Simulation summary

Formula  System  Functional  Bader charge of W (ground state) [e]  Bader charge of W (with the core hole, counting its charge) [e]
uncovered (110) face of tungsten  surface W atom (bonded to H and 10 W; level with the adsorbate-free surface's top heavy atom) beside intact adsorbed SiMe3(NEt2), coverage 0.88 per nm²  r2SCAN on r2SCAN+rVV10 geometries  0.00  -0.58